Simulation summary

According to PBEsol on HSE06 geometries, cobalt at the aluminum position in AlN (charge +1, spin 5/2, about C3v symmetry, nucleus: Al with 4 N at 1.88 to 1.92 Å, 3.13 Å from the atom with the most spin, mean of 6 alike) (remark: the isotropic part lacks core polarization) has a ²⁷Al isotropic hyperfine coupling constant of 2.24 MHz and a ²⁷Al dipolar hyperfine coupling b (A∥ = a_iso + 2b) of 0.91 MHz. According to DD-PBE0 on HSE06 geometries, hafnium at the aluminum position next to magnesium at the aluminum position in θ-Al₂O₃ (C2/m) (charge +1, spin 1/2, on the Al site with 6 O at a mean 1.93 Å and the Al site with 6 O at a mean 1.93 Å, about C1 symmetry, nucleus: Al with 4 O at 1.73 to 1.83 Å, 1.83 Å from the atom with the most spin) (remark: HSE06, which gave the structure, may spread the hole too far; the isotropic part lacks core polarization) has a ²⁷Al isotropic hyperfine coupling constant of -23.2 MHz and a ²⁷Al dipolar hyperfine coupling b (A∥ = a_iso + 2b) of 1.41 MHz.